SrLaRh in P3m1, No. 156 | r2SCAN+rVV10 | average Bader volume per Sr atom 28.1 Å³ | average Bader volume per La atom 39.2 Å³ | average Bader volume per Rh atom 36.9 Å³
CaIr4Ge2 in P42/mnm, No. 136 | r2SCAN meta-GGA | average partial charge on calcium by Bader partitioning 1.43 e | average partial charge on iridium by Bader partitioning -0.52 e | average partial charge on germanium by Bader partitioning 0.33 e
Pb5I2F8 in R3m, No. 160 | r2SCAN with spin–orbit coupling | r2SCAN+SOC band gap 2.49 eV
La5AgTi2O7S5 in Pnma | r2SCAN shifted to the HSE06 gap | static index of refraction (electronic only) 2.40 | ion-clamped dielectric constant 5.76 | refractive index at 589 nm 2.54 | optical anisotropy Δn in the long-wavelength limit 0.028 | birefringence at a wavelength of 589 nm 0.063 | lowest photon energy with direct absorption coefficient α_dir ≥ 1 μm⁻¹ 2.86 eV
praseodymium oxide iodide in P4/nmm, No. 129 | r2SCAN+rVV10 | shear modulus 23.7 GPa | tensile modulus 57.7 GPa | Poisson's ratio σ 0.22 | mass density 6.07 g cm⁻³ | K 25.1 GPa | A^U 2.8
C8H24N2O4S in P42/nmc, No. 137 | r2SCAN+rVV10 | hole effective mass in the ab plane 49 mₑ | mh* along c 25 mₑ
Sr3Ce2ThP6 in C2/m | r2SCAN+rVV10 shifted to the HSE06 gap | refractive index at 589 nm for light polarized at 4° to a 3.57 | b-axis refractive index at 589 nm 3.70 | refractive index at 589 nm nearly normal to the ab plane 2.97
Mg2AuAl in P63/mmc, No. 194 | r2SCAN meta-GGA | small-sphere absorption in water over the 400–700 nm range 9.9 μm²/μm³ | small-sphere absorption in water over the 700–1350 nm range 4.5 μm²/μm³
Ca2AgCoN2 in Pmmm, No. 47 | r2SCAN meta-GGA | magnetic ordering temperature in the mean-field approximation 1310 K | Curie–Weiss θ -1030 K
SrAg2Sn2 in I4/mmm, No. 139 | r2SCAN meta-GGA | maximum ρλ over the transport axes 19.9 ×10⁻¹⁶ Ω m²
kingstonite (Rh3S4) | r2SCAN meta-GGA | maximum ρλ over the transport axes 87.9 ×10⁻¹⁶ Ω m²
BaSrLaBiO6 in P-1 | r2SCAN meta-GGA | elastic stiffness constant C11 179 GPa | elastic stiffness constant C12 99.0 GPa | elastic stiffness constant C13 76.7 GPa | elastic stiffness constant C22 180 GPa | elastic stiffness constant C23 69.4 GPa | elastic stiffness constant C33 196 GPa